First-principles data

At the RPBE//r2SCAN+rVV10 level, the reaction O-H* + HfCl4 → O-HfCl3* + HCl (first ligand exchange) on Si(100)-(2×1), with one OH and one H on each dimer, and every OH on the same side of the row (1.18 nm² cell) (remark: not checked against measurements) shows an adsorption energy before reaction (negative if bound) of 0.28 eV, a reaction energy from separated reactants to separated products of 0.18 eV, an E(adsorbed products) − E(separated reactants), before desorption of 0.50 eV and an energy needed to release the adsorbed product into the gas phase of -0.31 eV.